DFT results

Crystal  Space group  System  Functional  Remark  Ionization potential [eV]
orthorhombic CaSn2Te3(0 0 1) slab  Immm  d_slab = 13.4 Å  HSE06 hybrid DFT  -  4.94
monoclinic ordered W0.5Mo0.5STe  P2/m  two-dimensional crystal, N = 2 layers  rVV10  -  5.86
Sn2TeSe6  -  neutral Sn-on-Se antisite (next to 1 Sn and 2 Te) in a sheet, 27-atom cell  DFT-LDA  doubtful  5.61
tetragonal BaRuIrGe2(1 0 0) slab  I-4m2  d_slab = 8.5 Å  HISS  -  3.93